HSE06 run on Tl7AgS8O24F8 in Cm finished: magnetic moment per atom = 0.00 Bohr magnetons per atom
r2SCAN+rVV10 run on monoclinic AlRbI3 in P2_1/c finished: magnetic moment per atom = 0.00 Bohr magnetons per atom
r²SCAN run on triclinic Cu4P3Se4 in P-1 finished: magnetic moment per atom = 0.00 Bohr magnetons per atom
r2SCAN+rVV10 run on NbXe8I7F56 in I4 finished: magnetic moment per atom = 0.00 Bohr magnetons per atom
r2SCAN+U run on monoclinic Mo2La5O12 in C2 finished: magnetic moment per atom = 0.00 Bohr magnetons per atom
HSE06 run on tetragonal CuPrAsO in P4/nmm (remark: 4f moments left out) finished: magnetic moment per atom = 0.00 Bohr magnetons per atom
r2SCAN+rVV10 run on tetragonal SnBeAg2Te4 in I-42m finished: magnetic moment per atom = 0.00 Bohr magnetons per atom
HSE06 run on rhombohedral SnBi2CaO6 in R3 finished: magnetic moment per atom = 0.00 Bohr magnetons per atom
r2SCAN+rVV10 run on rhombohedral CuSbP2Te6 in R-3 finished: magnetic moment per atom = 0.00 Bohr magnetons per atom
r²SCAN run on triclinic La5C2Br9 in P-1 finished: magnetic moment per atom = 0.00 Bohr magnetons per atom
r²SCAN run on hexagonal ScBeLa3S7 in P6_3 finished: magnetic moment per atom = 0.00 Bohr magnetons per atom
r²SCAN run on triclinic MnCd16Hg15O16Se16 in P1 (remark: the magnetic order is undecided) finished: magnetic moment per atom = 0.08 Bohr magnetons per atom